Y2LuScO6 in P-6m2, No. 187 was studied in HSE06, where its calculated electronic band gap equals 4.9 eV. Within PET-OMat-S (machine-learned potential), RuPd2Co3Si3 in Amm2, No. 38 is found to have a B_0 of 201 GPa. Within WC, HfTiSbP in P63mc, No. 186 is found to have a density of states within about 0.4 eV of the Fermi energy of 0.373 states/eV per atom. B6N5As in Amm2, No. 38 was studied in GFN1-xTB (tight binding), where its volume equals 10 Å³ per atom. A sheet of ZnCdP2S6 (biaxial in-plane strain ε = +1%) was studied in PBE, where its hole effective mass m_h* harmonically averaged over directions equals 0.728 m_0, its energy difference ΔE with respect to the unstrained lattice equals 1.477 meV per atom and its average in-plane stress (tensile positive) equals 0.814 N/m. NaVO2 in C2/m was studied in r²SCAN, where its net spin moment equals 0.5 μ_B/atom. AlTaO4 in I-4m2, No. 119 was studied in HSE06, where its calculated E_g^dir equals 3.984 eV. Within PBE, MgZn3O4 in P3m1, No. 156 (remark: without LO-TO splitting) is found to have a highest optical phonon frequency at Γ of 571 cm⁻¹.